At the r2SCAN level, P substituting for C (next to 3 Hf, 1 Nb and 2 Ta) in Hf3Ta4NbC8 in P2/m (1 in 16) shows a density of states within about 0.4 eV of the Fermi level of 0.277 states/eV per atom.
According to PBEsol, Ba3Ir4In4 in I-42m has a density of states within about 0.4 eV of the Fermi level of 0.701 states/eV per atom.